compound & symmetry & functional & calculated energy gap [eV] \\
\hline
rhombohedral Al2RaBr6 & No. 146 & rev-vdW-DF2 & 3.37 \\